Computed values

Calculations on the splitting of surface-bound (CH₃)₂NNH₂ into surface-bound CH₃N(CH₂)NH₂ and H on the rhodium (111) surface already carrying 1.9 ethylcyclopentadienyl ligands per square nanometer (supercell area of 1.57 nm²) with rev-vdW-DF2 (remark: this method missed its lab check on clean surfaces' barriers; any barrier to entering the layer is left out) yield an apparent activation barrier, referenced to the gas-phase reactant of -0.43 eV.
With r2SCAN+rVV10//rev-vdW-DF2, we obtain for the reaction Mo(PhEt)2* → Mo(PhEt)* + PhEt* on Mo(110) precovered with 9.1 CO per nm² (1.75 nm² cell, PhEt: ethylbenzene) (remark: the same calculation in rev-vdW-DF2 missed its lab check on clean surfaces' barriers; the path may rise further; any barrier to entering the layer is left out; only an estimate, as no saddle converged) an apparent activation barrier, referenced to the gas-phase reactant of -1.41 eV.
Calculations on the reaction CH3OH* → CH3O* + H* on Ru(0001) precovered with 1.9 (MeCp) per nm² (1.59 nm² cell) with r2SCAN+rVV10//rev-vdW-DF2 (remark: the same calculation in rev-vdW-DF2 missed its lab check on clean surfaces' barriers; any barrier to entering the layer is left out) yield an apparent activation barrier, referenced to the gas-phase reactant of -0.07 eV.
With RPBE//rev-vdW-DF2, we obtain for the decomposition of adsorbed Ir(CH₂CHCH₂)(CO)₃ to adsorbed Ir(CH₂CHCH₂)(CO)₂ and CO over the iridium (111) surface with 5.6 preadsorbed CO per square nanometer (supercell area of 1.61 nm²) (remark: the barrier may be far too high, as the path may not begin at the reactant's lowest pose) an apparent activation barrier, referenced to the gas-phase reactant of 0.64 eV.